At the DFT-r2SCAN level, HgRhPuO6 (P-31c) shows an average Bader volume per Hg atom of 17.8 Å3, an average Bader volume per Rh atom of 11.4 Å3, an average Bader volume per Pu atom of 13.3 Å3 and an average Bader volume per O atom of 12.9 Å3.